Simulation summary

transition-state theory on rev-vdW-DF2//r2SCAN+rVV10 predicts that the reaction MoO2Cl2 → MoOCl2* + O* at a full inhibitor layer of 3-hexyne (bound by hexyne → C6H9* + ½ H2; 3.2 per nm²) on bare Ru(0001) surface (cell footprint 1.57 nm², gas pressure set to 10 Pa) (remark: not checked against measurements; from a constrained structure, not a true saddle; the inhibitors move aside, over an unknown barrier; the top may be a constrained point on the way into the layer; with estimated vibrations) has a Arrhenius activation energy of the reaction from the adsorbed state (400 °C) of 1.22 eV, a log10 of the rate constant of the reaction from the adsorbed state in s⁻¹ (400 °C) of 3.5, a log10 of the reverse rate constant in s⁻¹ (400 °C) of 4.7 and a log10 of the forward rate per site in s⁻¹, ignoring the reverse reaction (400 °C) of -5.7.